Crystal	Space group	Functional	Density ρ [g cm⁻³]	E$_{hull}$ (compound itself excluded from the hull) [meV atom⁻¹]	Cohesive energy E$_{c}$ [eV atom⁻¹]
lanthanum dioxymonocyanamide	#64	DFT-r2SCAN	5.61	-65	6.72
ordered ThCd$_{0.5}$Zn$_{0.5}$AsN	#160	r2SCAN+rVV10	8.55	33	5.20